Calculated properties

With r2SCAN, we obtain for ScCo2AlGa in Cmme (2 + 2 superlattice) an avg. distance from Al to its 5 NNs of 2.331 Å.